{"formula": "MgTaPt2", "sg": "No. 123", "xc": "MACE-MPA-0 (machine-learned potential)", "formation energy per atom [eV per atom]": -0.8}
{"formula": "Ge2Si", "sg": "C2", "xc": "r²SCAN", "formation energy per atom [eV per atom]": 0.2}
{"formula": "gallium tantalate", "sg": "No. 109", "case": "W_Ta, 1 in 8", "xc": "RS-DDH", "calculated HOMO-LUMO gap [eV]": 2.310, "M_tot per cell [μ_B]": 1}
{"formula": "CaRhSb2", "sg": "R3m", "case": "(11-20) surface, 4.3 Å film", "xc": "r²SCAN", "density of states N(E) averaged over approximately EF ± 0.2 eV [states/eV per atom]": 0.851}